DFT results

When the intermediate in the aqueous cleavage of the Si-Cl bond of Si(OSiH3)3-Cl (a cluster model of SiO2 with leftover Cl) by F⁻ (3 further explicit waters, etchant at 1 mol/L, associative path; at this point: adduct) is calculated with ωB97M-V/SMD//B3LYP-D4, the Wiberg bond order (WBO) of the silicon–chlorine bond to the leaving group is 0.47, the IAO charge on the central Si atom is 1.82 e, the IAO charge on the leaving Cl is -0.60 e and the Wiberg bond index (WBI) for the new Si-F bond is 0.47. We ran DFT (r2SCAN) on a free-standing 1.46 nm diameter [100] nanowire of RhAl [Pm-3m] (38 atoms per repeat, as Al19Rh19) (remark: not checked against measurements) and found that its E − E_bulk per atom at 0 K is 0.540 eV per atom and its (E − E_bulk)/A at 0 K (A the nominal surface area) is 2.40 J/m^2. We ran optB88-vdW//PBE0-D3(BJ) on the gas-phase reaction Co(Me-amd)2 → Co(CH3NC(CH3)N)(Me-amd) + CH3 (Me-amd: N,N'-dimethylacetamidinate) (remark: not checked against measurements; a ground state's spin is unsure) and found that its molar enthalpy of reaction at 298 K is 222.4 kJ/mol. When the gas-phase dissociative electron attachment e⁻ + SnMe3(OSiH3) → SnMe3 + SiH3O⁻ is calculated with ωB97M-V//ωB97X-D3(BJ) (remark: not checked against measurements), the thermodynamic threshold energy at 0 K is 1.20 eV. When the gas-phase ion-pair formation e⁻ + LaCl2(OiPr) → LaCl(OiPr)⁺ + Cl⁻ + e⁻ is calculated with r²SCAN-D4//ωB97X-D3(BJ) (remark: not checked against measurements), the thermodynamic threshold energy at 0 K is 6.89 eV. We ran HSE06 + one-dimensional multiphonon theory on nitrogen at an interstitial site in monoclinic HfO2 [#14] (total magnetization (μB): 0 for q = +3, 1 for q = +2) (remark: the host also self-traps holes; the repulsion is overstated; such values missed their lab check badly, and real capture can be far faster) and found that its direct nonradiative multiphonon hole capture cross section at T = 300 K, initial charge state +2 is 7.1e-21 cm², its direct nonradiative multiphonon hole capture cross section at T = 150 K, initial charge state +2 is 1.9e-22 cm², its direct nonradiative multiphonon hole capture cross section at T = 450 K, initial charge state +2 is 3.8e-20 cm², its hole capture coefficient Cp at 300 K by direct multiphonon capture, initial charge state +2 is 4.7e-14 cm³/s and its activation energy of the hole capture cross section near 300 K for charge state +2 is 0.12 eV. We ran DD-RSH-CAM on a molybdenum-for-boron substitution in monoclinic Al7BN8 [#8] (alloy with ordered site occupancies) and found that its maximum stable charge state is 3 e. When a nitrogen-for-carbon substitution next to a vacancy on the silicon sublattice in 4H-SiC (4H polytype, charge -2, spin 1/2, on the hexagonal site of C and the quasi-cubic site of Si, about C1 symmetry, nucleus: Si with 4 C at 1.84 to 1.90 Å, 1.84 Å from the atom with the most spin) is calculated with PBEsol on HSE06 geometries (remark: the isotropic part lacks core polarization), the ²⁹Si isotropic hf coupling (Axx + Ayy + Azz)/3 is 20.6 MHz and the ²⁹Si dipolar hyperfine coupling T (A∥ = a_iso + 2T) is 0.77 MHz. We ran RPBE//rev-vdW-DF2 on the reaction Si2H6* → SiH3SiH2* + H* on Si-terminated CoSi2(111) precovered with 3.6 CO per nm² (in-plane cell area 1.12 nm²) (remark: the reactant is unbound in this method, so this means little) and found that its forward activation barrier from the adsorbed reactant is 0.86 eV. We ran r²SCAN on HSE06 geometries on an iron-for-gallium substitution next to hydrogen at an interstitial site in monoclinic Ga2O3 (charge +1, spin 5/2, on the Ga site with 6 O at a mean 2.00 Å, about Cs symmetry, nucleus: O with 2 Ga at 1.84 to 1.96 Å and 1 Fe at 1.92 Å, 1.92 Å from the atom with the most spin, mean of 2 alike) and found that its oxygen-17 quadrupole coupling constant (QCC) is 3.75 MHz and its integrated spin magnetization in the atom's Voronoi volume is 0.181 electrons. We ran TASK on an O vacancy near the interface of SiO2 on the polar faces of GaN (3.6 Å into the amorphous SiO2 from interface 1, the Ga face, (0001), of GaN against SiO2, at a site bonded to 2 Si) (remark: one site in one model; a metastable level in HSE06; a nearby site is lower; a lower state of another sort isn't counted; not converged with the cell's size; the same calculation in HSE06 missed its lab check) and found that its thermodynamic charge-state transition energy (+2/+1) from the valence band top of GaN is 2.39 eV. We ran DFT (r2SCAN) on Si substituting for Mo at the coincidence interface of tetragonal MoSi2(110) with Ta-terminated WC-type TaN(0001) (substituting for Mo 1.0 Å from the interface plane, one antisite atom per 0.71 nm², matched at 4:9 surface cells, rotated by 0.1°, TaN strained by 2.8% and 2.5%) (remark: not checked against measurements; an idealized interface, with no sites tried inside the TaN) and found that its solute binding energy relative to a substitutional site in bulk MoSi2, negative if bound is -2.40 eV. When H interstitial in 3:2:1 (In:Ga:Zn) amorphous In-Ga-Zn oxide (model 4 (174 atoms/cell)) is calculated with DFT (r2SCAN) (remark: a learned potential made the glass; not checked against measurements), the average site energy over all O sites, referenced to the lowest-energy configuration found, q = +1 is 0.85 eV and the SD of the energy over all O sites, q = +1 is 0.39 eV. When an O atom (of a hydroxyl; neighbours Zn at 1.92 Å (which has 4 O), Zn at 1.99 Å (5 O); H at 0.964 Å; 0.96 Å from the defect) at interstitial H (charge +1; as a hydroxyl; nearest metals Zn at 2.4 Å, Zn at 2.5 Å, Zn at 2.7 Å, Ga at 3.1 Å and Ga at 3.1 Å) in amorphous InGaZnO_x (In/Ga/Zn molar ratio 1/2/1) (smeared by 1 eV, energy axis anchored to the peak position measured for ZnO) is calculated with LAK with a full core hole on r²SCAN geometries (remark: such values missed their lab check; a learned potential made the glass), the X-ray absorption onset E_onset at the O K edge (0.25 Mb criterion) is 532.90 eV, the O K-edge XAS centroid (528–548 eV) is 539.04 eV, the location of the 1st of 2 maxima in the O K-edge absorption cross-section is 535.5 eV and the O K-edge absorption peak energy (2nd of 2 peaks) is 539.5 eV. We ran r²SCAN+rVV10 on substitutional Ga on the B site next to V_N in suspended monolayer h-BN (remark: such values missed their lab check) and found that its trap level Et − Ev (0/+) is 1.24 eV, its vacuum-referenced (+1/0) charge transition level is -4.80 eV, its trap level Et − Ev (-/0) is 3.77 eV and its vacuum-referenced (0/-1) charge transition level is -2.27 eV. When a molybdenum-for-zinc substitution in wurtzite ZnO [#186] (q = +4, defect density 1×10²⁰ cm⁻³, without phonon-carrier scattering) is calculated with PBEsol (partly with r²SCAN force constants) + T-matrix and Boltzmann transport (remark: the same calculation in r2SCAN missed its lab check on dopants that give free carriers; the defect's scattering is probably a little low; the change in the bonds probably reaches beyond the atoms calculated; rough, as a distortion around the defect is nearly unstable), the average inverse phonon lifetime due to defects at 1.5 THz is 110 ns⁻¹, the average inverse phonon lifetime due to defects at 2 THz is 210 ns⁻¹, the average inverse phonon lifetime due to defects at 3 THz is 140 ns⁻¹ and the average inverse phonon lifetime due to defects at 4 THz is 130 ns⁻¹.